orthorhombic CuAu2Zn3 in Cmmm by r²SCAN → elastic modulus c44 50.3 GPa, elastic modulus c55 64.7 GPa, elastic modulus c66 29.2 GPa
cubic Ca6SnO8 in Fm-3m by r²SCAN → number of 5s electrons per tin atom in filled states 0.8, centroid of the occupied Sn 5s PDOS (E_VBM = 0) -6.43 eV, number of 5p electrons per tin atom in filled states 1.0, centroid of the occupied Sn 5p PDOS (E_VBM = 0) -2.71 eV, number of 2p electrons per oxygen atom in filled states 5.3, centroid of the occupied O 2p PDOS (E_VBM = 0) -1.03 eV
Tl3ErTm2Te6 in C2/m by r2SCAN+rVV10 shifted to the HSE06 gap → static refractive index n(0) 3.00, ε_∞ 9.02, real refractive index (589 nm) 3.46, optical anisotropy Δn in the long-wavelength limit 0.094, optical birefringence at 589 nm 0.099, direct-transition absorption onset at α = 1 × 10⁴ cm⁻¹ 2.45 eV
trigonal Sr3P2O2S6 in P-3m1 by r²SCAN → in-plane (ab) hole effective mass 0.54 m0, effective hole mass along the crystallographic c axis 11 m0
monoclinic C14H10Br2Cu2N4 in C2/c by r2SCAN+rVV10 → minimum C–H interatomic distance 1.08 Å, minimum C–N interatomic distance 1.33 Å, minimum Cu–N interatomic distance 1.99 Å, minimum Cu–Br interatomic distance 2.42 Å
tetragonal Ir2VGa in I4/mmm by r²SCAN → mean combined spin moment of each V atom and the polarization it induces 0.93 Bohr magnetons
monoclinic Ti2Mo2C3 in C2/m by r²SCAN → CIE 1976 lightness 78, color coordinate a* 0.00, b* value 7, chroma C* 7
cubic Ra2InNbO6 in Fm-3m by r²SCAN → average Bader volume of Ra 24.4 Å³, average Bader volume of In 11.4 Å³, average Bader volume of Nb 8.9 Å³, average Bader volume of O 13.2 Å³
monoclinic ordered Ti3Ga1.5Al0.5 in P2_1/m by r²SCAN → worst-axis resistivity scaling figure of merit ρ_0 × λ 49.6 ×10⁻¹⁶ Ω m², transport spin polarization P_t 18 %
monoclinic K3CeNp2S6 in C2/m by r2SCAN+rVV10 → minimum Np–S interatomic distance 2.83 Å, minimum Ce–S interatomic distance 2.86 Å, minimum K–S interatomic distance 3.19 Å
tetragonal TiTa3Nb4 in P4/mmm by r²SCAN → Bader partial charge averaged over Ti sites 0.95 e, Bader partial charge averaged over Ta sites -0.25 e, Bader partial charge averaged over Nb sites -0.05 e
orthorhombic Y6CoZn5 in Immm by r²SCAN (remark: metallic, and in good metals electrons carry most of the heat) → bulk/shear modulus ratio 1.69, longitudinal wave speed c_L 4.52 km s⁻¹, speed of sound (transverse waves) 2.60 km s⁻¹, average sound velocity 2.88 km s⁻¹, characteristic Debye temperature Θ 306 K, κ_min 0.69 W m⁻¹ K⁻¹